Simulation summary

Task: estimate the r²SCAN result for 119Sn Mössbauer spectroscopy of Sr2Au3Zn4Sn (P-4m2, No. 115).
Answer: δ(Sn) relative to CaSnO3 or SnO2 2.01 mm/s, Mössbauer quadrupole splitting of tin 1.30 mm/s, V_zz(Sn) -15.7 ×10²¹ V/m² and quadrupole asymmetry parameter for tin 0.00